Q: What does TASK on r²SCAN geometries give for InSb (space group F-43m) doped with 4.5×10²⁰ cm⁻³ Tl occupying 3.12% of the In sublattice (periodically repeated neutral impurity, at the pure host's r2SCAN+rVV10 lattice constants, SOC not included) (remark: not checked against measurements)?
A: The shift of the valence band edge on doping (aligned at the host's cores) is 0.014 eV, the spectral weight kept by the valence band edge is 100 %, the share of the valence band edge on Tl is 0.7 %, the shift of the conduction band edge on doping (aligned at the host's cores) is -0.062 eV, the spectral weight kept by the conduction band edge is 97 % and the share of the conduction band edge on Tl is 3.7 %.

Q: What does r²SCAN give for hafnium-doped cubic SrTiO3 (space group Pm-3m), 6.25% Ti-site substitution, 1.0×10²¹ cm⁻³ (periodic array of neutral dopants, at the undoped r2SCAN lattice, no spin-orbit coupling) (remark: not checked against measurements; forms that distort the whole host were lower)?
A: The shift of the valence band edge on doping (aligned at the host's cores) is -0.023 eV, the spectral weight kept by the valence band edge is 100 %, the share of the valence band edge on Hf is 0.0 %, the shift of the conduction band edge on doping (aligned at the host's cores) is 0.040 eV, the spectral weight kept by the conduction band edge is 86 % and the share of the conduction band edge on Hf is 0.6 %.